SrCa3S4 (P4/mmm), +0.75% uniaxial strain along [110] by DD-r²SCANH => calculated minimum direct energy gap 4.197 eV
monoclinic V₃Ba₂O₉ (P2₁) by r2SCAN => smallest first-neighbour distance of barium 2.625 angstrom, first-shell Ba bond distance (max.) 3.191 angstrom
tetragonal InAgSc₂ (P4/mmm), under 1 GPa by HSE03 => volume per atom 21 Å³ per atom
orthorhombic PdRb₂F₂I₂ (Pmm2) by PET-MAD-S 1.6 (machine-learned potential) => volume per atom 31 Å³ per atom
tetragonal Al₃ZnFeMn (I4/mmm), lattice parameters set to MnFeAgAl₃ values by PBEsol+DMFT => largest paramagnetic-state d-shell local moment at long times 1.932 μ_B, maximum short-time (τ = 0) d-shell moment 2.499 μ_B
Be2Si2PAs3 (C2) by r2SCAN => volume per atom 18 Å³ per atom
rhombohedral Zn₅S₂Se₂Te (R3m) by LDA (remark: doubtful: the gap is so narrow that the bands may be inverted) => reciprocal of the direction-averaged inverse hole effective mass 0.235 m₀
tetragonal CuAg₃ (I4/mmm) by HSE06 => volume per atom 16 Å³ per atom
monoclinic AsSeBr (P2₁/m) by r²SCAN+D3(BJ) => volume per atom 27 Å³ per atom
Li4Se3S (P3m1), +3.6% shear strain between [0001] and [11-20] by PBEsol => lowest optical-branch frequency at the BZ center (negative for an imaginary mode) 16.35 cm⁻¹
hexagonal SrRbCO₃F (P-6m2) by SevenNet-l3i5 (machine-learned potential) => E_form -2.5 eV per atom
orthorhombic AuLiS (Cmcm) by GW (G₀W₀@r²SCAN) => calculated minimum direct energy gap 2.664 eV
orthorhombic Sn₂SrSe₃ (Immm) by HSE03 => calculated bandgap 0.9 eV
Ga5PBi3Sb (R3m) by PET-OMAD-S (machine-learned potential) (remark: without LO-TO splitting) => highest phonon wavenumber at q = 0 (without LO–TO splitting) 322 cm⁻¹
orthorhombic Cd₄BeSTe₄ (Imm2) by MACE-MPA-0 (machine-learned potential) (remark: doubtful: the cell and its end members may not have kept one structure) => mixing energy relative to Be₅STe₄ and Cd₅STe₄ in the Imm2 structure 69.03 meV per atom
hexagonal In₃Ni₂ZnMg₃ (P-62m) by HSE06 => E_form -0.1 eV per atom